Calculated properties

Q: What does r²SCAN+rVV10 give for the reaction HfCl4 → HfCl3* + Cl* on monoclinic ZrO2(-111), hydroxylated (4.5 bridging OH per nm²) (supercell area of 1.33 nm²) (remark: an unconfirmed saddle; the saddle may be that of another motion)?
A: The Hf–O separation at the saddle point for the bond that forms is 2.11 Å, the Cl–Zr separation at the saddle point for the bond that forms is 2.49 Å, the Hf–Cl separation at the saddle point for the bond that breaks is 3.48 Å and the lower bound on the imaginary frequency of the transition state is 38 cm-1.